First-principles data

r²SCAN+D3(BJ) run on TaMo₃Se₆Te₂ [P-6m2], W at the Mo position (WMo) (site 1 of 2), 1/12 substitution finished: a-axis lattice constant = 3.358 Å, average nearest-neighbor distance at the 6-coordinate dopant site = 2.536 Å
r2SCAN meta-GGA run on In3Se2 [Fdd2], (100) surface, 6.1 Å film (remark: doubtful: it includes the strain energy of another functional's geometry) finished: surface formation energy = 0.21 J m-2
BEEF-vdW run on Pd₆AgSb [P4/mmm], neutral O at an interstitial site (Oᵢ), 32-atom cell, μi = μi(pure element) (remark: doubtful: it includes the strain energy of another functional's geometry) finished: defect formation energy = 1.26 eV
SCAN run on PbSnTe₂ [R-3m] (remark: doubtful: it includes the strain energy of another functional's geometry) finished: enthalpy of formation = -0.31 eV atom⁻¹
PBE0 run on K₂MgH₄Cr₂O₁₀ [P-1], As at the O position (AsO) (site 3 of 5), 1/20 substitution finished: calculated gap between the highest occupied and lowest unoccupied levels = 2.178 eV, total spin moment ms of the cell = 1 μ_B, maximum spin magnetic moment on a single atom = 0.240 μ_B
PBEsol+DMFT run on YMnCo4 [F-43m, cubic], neutral antisite yttrium on the manganese sublattice, 24-atom cell finished: maximum PM-phase persistent d-shell moment = 3.793 μ_B, highest instantaneous on-site magnetic moment of the d electrons = 3.901 μ_B
DFT (PBEsol) run on ordered W₀.₆Mo₀.₄Ge₀.₄Si₁.₆ [C2/m] finished: lowest zone-center optical phonon frequency (negative if imaginary) = 96.28 1/cm
r²SCAN+SOC run on Pd4PtNiGe3 [P1] finished: density of states within about 0.4 eV of the Fermi energy = 0.258 states/eV per atom
DFT (PBEsol) run on HfZrCS [R3m] finished: K0 = 185 GPa
HSE06 hybrid DFT run on Mg2Hf2Pt3 [R-3m], Ta substituting for Hf, 1 in 8 finished: energy of substitution = 1.56 eV
DFT (PBEsol) run on ordered Ga₀.₅Al₀.₅P₀.₇₅Sb₀.₂₅ [Pm], Zn at the Ga position (ZnGa) (next to 3 P and 1 Sb), 1/8 substitution finished: energy of substitution = 0.50 eV
DFT (PBEsol) run on RhPd₄Ni₄ [I4/mmm], (100) surface, film thickness 7.9 Å finished: density of states within about 0.2 eV of the Fermi energy = 1.419 states/eV per atom, spin polarization ratio near the Fermi energy = -54.40 %, maximum spin magnetic moment on a single atom = 0.951 μ_B
r²SCAN-L run on ordered ZrS₁.₂₅Se₀.₂₅Te₀.₅ [Pm], As at the S position (AsS) (site 5 of 5), 1/15 substitution (remark: doubtful: it includes the strain energy of another functional's geometry) finished: energy of substitution = 2.16 eV
MS0 run on Y₂Ni₃ [Cmce], (110) surface, film thickness 8.8 Å (remark: doubtful: it includes the strain energy of another functional's geometry) finished: surface formation energy = 1.60 J m-2
r²SCAN+rVV10 run on ordered TiFe₂Al₀.₅Ga₀.₅ [Pmma] (remark: doubtful) finished: density of states within about 0.4 eV of the Fermi energy = 0.795 states/eV per atom, spin polarization ratio near the Fermi energy = -37.34 %, maximum spin magnetic moment on a single atom = 2.142 μ_B
r2SCAN meta-GGA run on delafossite AgInO₂, Te at the Ag position (TeAg), 25% Te doping finished: a-axis lattice constant = 3.272 Å, cell parameter along the c axis = 19.40 Å, average nearest-neighbor distance at the 2-coordinate dopant site = 2.161 Å, atomic volume change ΔΩ/Ω0 = 1.620 %
PET-OMat-S (machine-learned potential) run on RuCo5Ni [R3m], (11-20) surface, 6.3 Å film finished: surface formation energy = 2.41 J m-2
r²SCAN+SOC run on Cd2HgS2Se [Cmc21], (100) surface, 18.9 Å film (remark: doubtful: it includes the strain energy of another functional's geometry) finished: surface formation energy = 0.40 J m-2
HSE06 hybrid DFT run on Zr₅ZnPb₃ [P6₃/mcm] finished: density of states within about 0.4 eV of the Fermi energy = 0.529 states/eV per atom
PET-OMAD-S (machine-learned potential) run on Cd₃HgBeSTe₄ [Pm] finished: enthalpy of formation = -0.30 eV atom⁻¹
r²SCAN+rVV10 run on MoRh₅Ga₄ [P4/mmm] finished: density of states within about 0.2 eV of the Fermi energy = 0.439 states/eV per atom
DFT (PBEsol) run on ScPt9Sn2 [P4/mmm], Ge substituting for Sn, 1 in 4 finished: density of states within about 0.4 eV of the Fermi energy = 0.452 states/eV per atom
optB88-vdW run on ordered Hf₀.₆Ti₀.₄Se₁.₈Te₀.₂ [P3m1] finished: density of states within about 0.4 eV of the Fermi energy = 0.252 states/eV per atom
DFT (PBEsol) run on SrLaAuSTe2 [Cmcm], (010) surface, 14.4 Å film finished: calculated lowest direct bandgap = 0.547 eV